formula	system	theory	remark	G_rel of the 3rd TS (H transfer, T = 25 °C, zero at separated reactants) [kJ/mol]
hydrolysis of Si-O in SiF3-OH by water with H3PO4 assisting, in aqueous solution	1 M etchant, 3 more waters treated explicitly, associative channel	r2SCAN-D4/SMD//B3LYP-D4	this method missed its lab check; in ωB97M-V/SMD it lies below a neighboring minimum, so is no barrier from that side; a structure keeps a stray imaginary mode	6.1